Simulation summary

* Cd5PbSeS4Te (space group No. 8): DFT (PBEsol) average distance between Se and its 3 nearest neighbours 2.622 Å, average distance between S and its 3 nearest neighbours 2.567 Å